- Au(110)–Bi<sub>2</sub>Te<sub>3</sub> monolayer interface: r2SCAN+rVV10 with HSE06 band edges (remark: this method failed a lab check: a barrier's change between two contacts, against spectra) E<sub>F</sub> − E<sub>v</sub> at the interface 1.31 eV
- Y4TaN5 (I4): r²SCAN magnetization M 0.00 μB/atom